the reaction Ti(CH3)(Cp)* → Ti(CH3)* + (Cp)* on Si-terminated TiSi(210) (axes b < c < a) was studied in RPBE//rev-vdW-DF2 (remark: this method puts whole depositions too far uphill), where its ΔE of reaction with adsorbates at infinite separation equals 1.49 eV.

Within PBE0-D3(BJ) on r2SCAN+rVV10 geometries, the reaction Si-N + HF → Si-F + H-N of one molecule with one Si-N bond in Si₄O₅N₂ with an amorphous structure (reaction at one 1.84 Å bond selected for a low product state, where the attacked Si has 3 O and 1 N ligands and the departing N binds 3 Si at 110° and 142° to that bond) (remark: the same calculation in r2SCAN+rVV10 missed its lab check on reaction energies; a learned potential made the glass) is found to have a ΔE_rxn (vs. free molecule + empty glass, negative = favourable) of -2.84 eV.

The reaction SiCl3* + H* → SiCl2* + HCl(g) (elimination from an adsorbed fragment; the group's Cl leaves with the other site's H, and its Si atom bonds to that site) at neighbouring atoms of two dimers in one row (Ge-SiCl3 and Ge-H) on otherwise H-terminated Si(001)-(2×1) (A = 2.36 nm² per surface cell) was studied in r2SCAN+rVV10 (remark: not checked against measurements), where its reaction energy with products at infinite separation equals 1.90 eV, its reaction energy ΔE before by-product desorption, products adsorbed equals 1.70 eV and its desorption energy of the gas-phase product equals 0.20 eV.

Within RPBE//rev-vdW-DF2, the elementary step cyclo[CCCH₂CHCHCHCH₂CH]* → cyclo[CCCH₂CHCHCCH₂CH]* + H* on the Rh(211) surface (remark: not checked against measurements) is found to have a ΔE of reaction with adsorbates at infinite separation of 0.77 eV.

The reaction Si-N + NH3 → Si-NH2 + H-N of one molecule with one Si-N bond in Si₂₈B₂₄N₅₄C₈H₁₀ model of amorphous SiBCN with 8 at.% hydrogen (one 1.71 Å bond picked for low TS energy and forming Si–N–Si angles of 112° and 114°, with 2 N and 1 C on the attacked Si and 3 Si on the leaving N) was studied in r2SCAN on r2SCAN+rVV10 geometries (remark: the same calculation in r2SCAN+rVV10 missed its lab check on reaction energies; the glass is a bond-switching model; this glass's gap and easiest reactions may be those of defects; the attacked bond doesn't fully break), where its ΔE_rxn (vs. free molecule + empty glass, negative = favourable) equals -0.71 eV.

Within rev-vdW-DF2, CH₃Cl(a) → CH₃(a) + Cl(a) on RhAl(110)-Al/Rh (remark: not checked against measurements) is found to have a ΔE of reaction with adsorbates at infinite separation of -1.11 eV.

The reaction H2 → H* + H* (opening one of the surface's Si-Si bonds) on Si(100)-(2×1) with H-Si-Si-H surface dimers (one H per dimer atom) (A = 1.18 nm² per cell) was studied in optB88-vdW//r2SCAN+rVV10 (remark: not checked against measurements), where its reaction energy to the adsorbed products, relative to the separated reactants equals -0.25 eV.

Within ωB97M-V//r2SCAN+rVV10, the reaction OH* + PhPO3H2 → C6H6O3P* + H2O (with further changes of bonds; PhPO3H2 = phenylphosphonic acid) on amorphous HfO₂ with 6.7×10¹⁴ OH/cm² (A = 1.19 nm² per cell) (remark: not checked against measurements; one patch of a glass that a learned potential made; the gaseous product is hardly bound there) is found to have a reaction energy to the adsorbed products, relative to the separated reactants of -1.96 eV.

SiH₄(ads) → SiH₃(ads) + H(ads) on the Cu(111) surface was studied in RPBE//rev-vdW-DF2 (remark: not checked against measurements), where its ΔE of reaction with adsorbates at infinite separation equals -0.47 eV.

Within HSE06-D3(BJ)//r2SCAN+rVV10, the reaction O-H* + CoCp2 → O-Co(C5H5)* + CpH (CoCp2 = bis(cyclopentadienyl)cobalt) at a full inhibitor layer of bis(dimethylamino)dimethylsilane (bound by SiMe2(NMe2)2 + H* → SiC4H12N* + C2H7N; 0.7 per nm²) on methylated a-SiO₂ slab modeling SiOCH, bearing 2.8 Si-CH₃ groups and 1.4 OH groups per nm² (A = 1.45 nm² per cell) (remark: not checked against measurements; one patch of a glass that a learned potential made; the slab may have a lower form) is found to have a reaction energy to the adsorbed products, relative to the separated reactants of 0.29 eV.

the surface reaction Ti(CH₃)Br₃_ads → TiBr₃_ads + CH₃_ads on Al₃Ti(110), Al termination was studied in rev-vdW-DF2 (remark: this method puts whole depositions too far uphill; the program warned about an electronic state), where its ΔE of reaction with adsorbates at infinite separation equals 0.28 eV.

the reaction NH2N* → NHN* + H* on Mo(110) was studied in r2SCAN+rVV10//rev-vdW-DF2 (remark: not checked against measurements), where its ΔE of reaction with adsorbates at infinite separation equals -0.71 eV.

Within HSE06-D3(BJ)//r2SCAN+rVV10 with a ωB97M-V cluster correction, the reaction N-SiH2I* + NH2 → N-SiHI* + NH3 (hydrogen abstraction by a radical; following N-H* + SiH2I2 → N-SiH2I* + HI; the grafted Si is bonded to one NH of the surface) on (0001) face of β-Si₃N₄ bearing 6.0 NH₂ and 6.0 NH per 100 Å² (in-plane supercell area of 1.50 nm²) (remark: not checked against measurements) is found to have an E_rxn (non-interacting reactants to non-interacting products) of -0.90 eV, an energy of the adsorbed products relative to the separated reactants, prior to desorption of -1.21 eV and an E_des of the gas-phase product of 0.31 eV.

the Al(C₂H₅)₃Cl* + Ti(CH₃)Cl₂* ⟶ Al(C₂H₅)₂Cl* + Ti(C₂H₅)(CH₃)Cl₂* step at the Al-terminated γ-TiAl (110) slab was studied in r2SCAN+rVV10//rev-vdW-DF2 (remark: this method puts whole depositions too far uphill; the energy of spin polarization is rev-vdW-DF2's; the slab's lower magnetic state isn't used), where its ΔE of reaction with adsorbates at infinite separation equals -1.00 eV.

Ta(HI)(NH)* → Ta(NH)* + HI* on the N-terminated ε-TaN(101̄1) surface was studied in rev-vdW-DF2 (remark: this method puts whole depositions too far uphill), where its ΔE of reaction with adsorbates at infinite separation equals -0.24 eV.

Within r2SCAN+rVV10//rev-vdW-DF2, the CH₂C(O)CHCC(C)CC + O → CHC(O)CHCC(C)CC + OH reaction with all species adsorbed on Ru(101̄1) (remark: not checked against measurements) is found to have a ΔE of reaction with adsorbates at infinite separation of 0.42 eV.

the reaction Si3H8* + F* → SiH3SiH2SiH2* + HF* on Si-terminated C54-TiSi2(111) was studied in r2SCAN+rVV10//rev-vdW-DF2 (remark: not checked against measurements), where its ΔE of reaction with adsorbates at infinite separation equals 0.79 eV.

The reaction P-O + NH3 → P-NH2 + H-O of one molecule with one P-O bond in borophosphosilicate glass (BPSG) with 3 B and 2 P atoms per 14 Si atoms (Si₂₈B₆P₄O₇₅ cell) (for cleavage of one typical 1.57 Å bond between the P under attack (bound to 4 O) and the departing O (bound to 1 P and 1 Si, bond angle 138°)) was studied in rev-vdW-DF2 on r2SCAN+rVV10 geometries (remark: the same calculation in r2SCAN+rVV10 missed its lab check on reaction energies; the glass is a bond-switching model), where its ΔE_rxn (vs. free molecule + empty glass, negative = favourable) equals 0.26 eV.

The reaction [C4H9O]* + Ru(tmm)(CO)3 → [C4H9O]Ru(tmm)(CO)2* + CO (Ru(tmm)(CO)3 = tricarbonyl(trimethylenemethane)ruthenium) at a full inhibitor layer of butanal (bound by butanal + H* → C4H9O*; 3.0 per nm²) on hydroxylated ZrO₂(1̄11) in the monoclinic phase, with 4.5 bridging OH/nm² (A = 1.33 nm² per cell) was studied in ωB97M-V//r2SCAN+rVV10 (remark: not checked against measurements), where its reaction energy to the adsorbed products, relative to the separated reactants equals 1.15 eV.

Within rev-vdW-DF2//r2SCAN+rVV10, the reaction RuO4 → RuO3* + O* at a full inhibitor layer of pyridine (bound by pyridine → C5H4N* + ½ H2; 4.5 per nm²) on bare TiN(100) slab (A = 1.78 nm² per cell) (remark: not checked against measurements; its electronic state is in doubt; other bonds change too) is found to have a reaction energy to the adsorbed products, relative to the separated reactants of -5.06 eV.

CH₃C(CH)N(ads) → CH₃C(C)N(ads) + H(ads) on the Co(0001) surface was studied in r2SCAN+rVV10//rev-vdW-DF2 (remark: not checked against measurements), where its ΔE of reaction with adsorbates at infinite separation equals 0.29 eV.

the reaction Mo(NH2)(HF)* → Mo(NH2)* + HF* on Mo/N-terminated β-Mo2N(001) was studied in RPBE//rev-vdW-DF2 (remark: this method puts whole depositions too far uphill), where its ΔE of reaction with adsorbates at infinite separation equals 0.27 eV.

the elementary step C₂H₂* → CHC* + H* on the Si-terminated (011) surface of PtSi (axes b < a < c) was studied in optB88-vdW//rev-vdW-DF2 (remark: not checked against measurements), where its ΔE of reaction with adsorbates at infinite separation equals 0.59 eV.

Within optB88-vdW//rev-vdW-DF2, (CH₃)₃CNH₂(ads) → CH₃C(CH₂)(CH₃)NH₂(ads) + H(ads) on the Ni(111) surface (remark: not checked against measurements) is found to have a ΔE of reaction with adsorbates at infinite separation of 0.28 eV.

The reaction [C4H12NSi]* + Ru(tmm)(CO)3 → [C4H12NSi]Ru(tmm)(CO)2* + CO (Ru(tmm)(CO)3 = tricarbonyl(trimethylenemethane)ruthenium) at a full inhibitor layer of bis(dimethylamino)dimethylsilane (bound by SiMe2(NMe2)2 + H* → SiC4H12N* + C2H7N; 3.1 per nm²), less one molecule per cell, on amorphous Ta₂O₅ with 4.7×10¹⁴ OH/cm² (A = 1.27 nm² per cell) was studied in HSE06-D3(BJ)//r2SCAN+rVV10 (remark: not checked against measurements; one patch of a glass that a learned potential made; the slab has a lower form), where its reaction energy to the adsorbed products, relative to the separated reactants equals 0.77 eV and its reaction energy to the fully separated products, referenced to the separated reactants equals 0.78 eV.

The reaction Sn (second layer) + Si (top layer) → Sn (top layer) + Si (second layer) (direct exchange between the top two layers; the two bonded atoms swap places directly, with no adatom or vacancy to help) on strained Si(001)-2x1:H (+3.0% in-plane, negative for compression) (A = 2.51 nm² per surface cell) was studied in r2SCAN+rVV10 (remark: not checked against measurements), where its reaction energy ΔE equals 0.16 eV.

The reaction Si-O + H2O → Si-OH + H-O of one molecule with one Si-O bond in OSG network (SiCOH) of composition Si₂₂C₂₂O₃₃H₆₆ with as many CH3 groups as silicon atoms (minimum encountered when sampling such bonds) was studied in rev-vdW-DF2 on r2SCAN+rVV10 geometries (remark: the same calculation in r2SCAN+rVV10 missed its lab check on reaction energies; the glass is a bond-switching model), where its ΔE_rxn (vs. free molecule + empty glass, negative = favourable) equals -0.56 eV.

Within r2SCAN+rVV10//rev-vdW-DF2, the reaction SiBr3* → SiBr2* + Br* on Si-terminated TaSi2(10-12) (remark: not checked against measurements) is found to have a ΔE of reaction with adsorbates at infinite separation of -0.39 eV.

Within RPBE//rev-vdW-DF2, the reaction Al(CH3CH(CH2)CH3)(acac)* → Al(CH3CH(CH2)CH3)* + acac* on Al-terminated RuAl(100) (acac: acetylacetonate) (remark: this method puts whole depositions too far uphill) is found to have a ΔE of reaction with adsorbates at infinite separation of 1.68 eV.

Within rev-vdW-DF2, the dissociation of adsorbed SiH₂ into adsorbed SiH and adsorbed H on the Ru/Si-terminated (110) surface of CsCl-type RuSi (remark: not checked against measurements) is found to have a ΔE of reaction with adsorbates at infinite separation of 0.11 eV.

The reaction Si-CH3 + HBr → Si-Br + CH4 of one molecule with one Si-CH3 bond in organosilicate glass (SiCOH) with two methyl groups to three Si (modelled as Si27C18O45H54) (at one 1.85 Å bond picked for a low transition state, with the attacked Si bonded to 3 O and 1 C, and the leaving C to 3 H and 1 Si at angles of 110°, 111° and 112° to the bond) was studied in rev-vdW-DF2 on r2SCAN+rVV10 geometries (remark: the same calculation in r2SCAN+rVV10 missed its lab check on reaction energies; the glass is a bond-switching model), where its reaction energy (relative to the gas-phase molecule and pristine glass, by-product in the gas phase, negative if exothermic) equals -1.02 eV.

Within PBE0-D3(BJ) on r2SCAN+rVV10 geometries, the reaction As-As + H2O → As-OH + H-As of one molecule with one As-As bond in As₂Se₃ with an amorphous structure (minimum encountered when sampling such bonds) (remark: the same calculation in r2SCAN+rVV10 missed its lab check on reaction energies; a learned potential made the glass) is found to have a ΔE_rxn (vs. free molecule + empty glass, negative = favourable) of 0.36 eV.